CuAu-I ordered InGaAs$_{2}$, H$_{\mathrm{i}}$–V$_{\mathrm{In}}$, In and Ga in alternate (001) planes (the real alloy is mostly random), charge -1, Cs symmetry by DFT-r2SCAN => d(H–As) at the defect (64-atom host supercell, 1 k-point) 1.518 Å, total spin magnetic moment 1 μB